DFT results

BaMg4Ga2 (space group Cmmm) by r2SCAN => shear modulus 28 GPa, Young's modulus 68 GPa
BaHgSe2 (space group Pmc21) by r2SCAN => density 6.47 g/cm³, energy above competing phases -24 meV/atom, cohesive energy 3.25 eV/atom
NaGaTe2 (space group No. 140) by r²SCAN+rVV10 => energy of formation -0.7 eV/atom
stannite Cu2MgSnS4, neutral S vacancy defect by r2SCAN => change of the net moment by a vacancy 0.00 μB
Na2Te2O7(010) surface (space group No. 74) by band alignment in G0W0 (on r²SCAN's bands) (remark: about 1.0 eV more on a face of like energy) => ionisation energy by G0W0 at the most stable face 8.48 eV, electron affinity by G0W0 at the most stable face 4.94 eV
Tl16Hg7WTe16 (space group No. 1) by r2SCAN => volume 35 Å³/atom
YGe3 (space group Cmcm) by r2SCAN => energy of the cheapest swap of two unlike atoms 2.79 eV
MgNiSiO4 olivine(100) surface by r²SCAN+U => surface energy 1.1 J/m2
C5H3O5N3 (space group No. 33) by HSE06 => calculated least direct gap 3.52 eV
Tl2O (space group No. 166) by DD-r²SCANH with spin-orbit coupling => calculated band gap 1.1 eV
Ag3Cu3P2S8 (space group P1) by r2SCAN => shear modulus 23 GPa, Young's modulus 61 GPa
ScSnTe3 (space group No. 11) by r2SCAN => bulk modulus 21 GPa
Sc2SnO5 (space group No. 15) by HSE06 => energy of formation -2.9 eV/atom
La2Al2Sn (space group No. 63) by r2SCAN => volume 28 Å³/atom
L12 ScPt3 (space group Pm-3m) by revTPSS => net moment 0.0 μB/atom
Ce5Zr3O16(221) surface (space group No. 21) by r2SCAN => surface energy 1.0 J/m2
AgCoS2 (space group No. 166) by r2SCAN => energy of formation -0.4 eV/atom
Zn3GaO3N(11-21) surface (space group No. 156) by r2SCAN (remark: may be polar) => surface energy 1.6 J/m2
InSn2S4 (space group No. 11) by r²SCAN+rVV10 => energy of formation -0.6 eV/atom
Na2CuF4 (space group No. 14) by HSE06 => energy of formation -2.4 eV/atom
bcc SF6 (space group Im-3m) by HSE06 => calculated least direct gap 8.58 eV
ScZr2N3(103) surface (space group No. 71) by r2SCAN => adsorption energy of whole NH3 in r2SCAN -0.73 eV
AgGe32Si31 (space group No. 215) by r2SCAN => bulk modulus 82 GPa
Ta5Se2 (space group No. 139) by vdW-DF3-opt2 => density 13.49 g/cm³, energy above competing phases 3 meV/atom, states at Fermi level 0.63 per eV per atom